First-principles data

With r²SCAN+D3(BJ), we obtain for triclinic AgC2F6O6SSe (P1) an atomic volume of 14 Å³/atom.
Calculations on cubic calcium scandium oxide (Fd-3m) with PBEsol yield a hole effective mass (harmonic mean over directions) of 1.516 mₑ, an arithmetic mean of the Voigt and Reuss shear moduli of 50.77 GPa, a Young's modulus (Voigt–Reuss–Hill average) of 136.3 GPa, a single-crystal elastic constant C11 of 181.6 GPa and a single-crystal elastic constant C12 of 124.8 GPa.
Calculations on SrCaO2 (P4/mmm) (at 6 GPa) with r2SCAN yield a calculated energy band gap of 3.8 eV.
Calculations on monoclinic ordered Cd0.75Hg0.25S0.75Te0.25 (Pc) with PET-OMat-S (machine-learned potential) yield an enthalpy of formation of -0.5 eV/atom.